DFT results

triclinic Ba₄ZnPu₃O₁₂ (P1̄, no. 2)
functional: r²SCAN+U
V_zz(Zn): -6.09 ×10²¹ V/m²
η_Q(Zn): 0.22
absolute value of the nuclear quadrupole coupling constant of zinc: 18.0 MHz
highest nuclear quadrupole resonance frequency of zinc: 5.34 MHz

Sc5Pt2Te2 (Cmce)
functional: r2SCAN
V_zz(Te): -4.18 ×10²¹ V/m²
η_Q(Te): 0.78

CaPt2Ga2 (P4/nmm)
functional: r2SCAN
V_zz(Ca): 1.40 ×10²¹ V/m²
η_Q(Ca): 0.00
absolute value of the nuclear quadrupole coupling constant of calcium: 1.39 MHz
highest nuclear quadrupole resonance frequency of calcium: 0.297 MHz

trigonal AcScZn₂Al₂ (P3̄m1, no. 164)
functional: r2SCAN
V_zz(Ac): -18.8 ×10²¹ V/m²
η_Q(Ac): 0.00
V_zz(Sc): -1.15 ×10²¹ V/m²
η_Q(Sc): 0.00
absolute value of the nuclear quadrupole coupling constant of scandium: 6.11 MHz
highest nuclear quadrupole resonance frequency of scandium: 1.31 MHz

trigonal Na₂CoTe₂F (P3̄m1, no. 164)
functional: r2SCAN
V_zz(Co): 3.50 ×10²¹ V/m²
η_Q(Co): 0.00
absolute value of the nuclear quadrupole coupling constant of cobalt: 35.6 MHz
highest nuclear quadrupole resonance frequency of cobalt: 7.63 MHz
V_zz(F): -2.03 ×10²¹ V/m²
η_Q(F): 0.00

LaAg2In2 (I4/mmm)
functional: r2SCAN
V_zz(In): 4.92 ×10²¹ V/m²
η_Q(In): 0.00
absolute value of the nuclear quadrupole coupling constant of indium: 91.8 MHz
highest nuclear quadrupole resonance frequency of indium: 15.3 MHz

La2YScP4 (P2/m)
functional: r2SCAN
V_zz(Y): 0.27 ×10²¹ V/m²
η_Q(Y): 0.44
V_zz(Sc): -0.16 ×10²¹ V/m²
η_Q(Sc): 0.63
absolute value of the nuclear quadrupole coupling constant of scandium: 0.844 MHz
highest nuclear quadrupole resonance frequency of scandium: 0.173 MHz

Na2Y3AgSe6 (C2/m)
functional: r²SCAN+rVV10
V_zz(Na): -0.027 ×10²¹ V/m²
η_Q(Na): 0.08
absolute value of the nuclear quadrupole coupling constant of sodium: 0.068 MHz
highest nuclear quadrupole resonance frequency of sodium: 0.034 MHz
V_zz(Ag): -0.76 ×10²¹ V/m²
η_Q(Ag): 0.06